We ran DFT-r2SCAN on Hf$_{18}$Ti$_9$C$_{27}$N in C2/m (non-spin-polarized) and found that its mass density is 10.32 g/cm^3, its cohesion energy is 7.66 eV per atom and its DOS(E$_F$) is 0.136 per eV per atom.

We ran DFT-r2SCAN on the (210) face of HfRuB$_2$ in Pnma and found that its γ$_{surf}$ is 2.74 J/m^2.